DFT results

Zr-Sc-Fe-Co compound Zr3Sc5Fe2Co6 (C2)
functional: r2SCAN meta-GGA
volume: 15.7 Å³/atom

beryllium zinc selenide (BeZn3Se4) (I-42m), (100) surface plane, film thickness 13.8 Å
functional: DFT (PBEsol)
ionization potential: 5.98 eV

rubidium potassium fluoride (Rb4KF5) (I4/m), (001) surface plane, film thickness 11.1 Å
functional: HSE06 hybrid DFT
calculated band gap: 6.64 eV

Ca-Cu-Bi compound CaCuBi (P4/nmm), antimony substitutional on bismuth, substitution level 1/8
functional: r2SCAN meta-GGA
substitution energy: -0.57 eV